PET-MAD-S 1.6+D3(BJ) (machine-learned potential) predicts that NaICl<sub>6</sub> (R-3) (remark: without LO-TO splitting) has an ω<sub>max</sub>(Γ) of 280 cm-1.
r2SCAN predicts that Cd<sub>3</sub>HgS<sub>2</sub>Se<sub>2</sub> (R3m) has an average volume per atom of 27.2 A^3/atom.
SevenNet-0 (machine-learned potential) predicts that Mg<sub>6</sub>ZnGa (I4/mmm) has an isotropic shear modulus μ (Hill approximation) of 8.15 GPa, a Young's modulus E in the Hill approximation of 22.92 GPa, an elastic stiffness c11 of 55.97 GPa, an elastic stiffness c12 of 28.37 GPa, an elastic stiffness c13 of 38.21 GPa and an elastic stiffness c33 of 43.79 GPa.
r2SCAN gives Cu2CdTiS4 (I-42m) (-0.5% uniaxial strain along [100]) (remark: doubtful) a static ε<sub>r</sub> of 13.1.